Th at the Σ11 (113)[1-10] symmetric tilt grain boundary of fcc Ir, 0.86 nm² per solute atom by RPBE (remark: the same calculation in r2SCAN missed its lab check) => lowest segregation energy, referenced to a substitutional site in bulk Ir (negative values favour segregation) -1.09 eV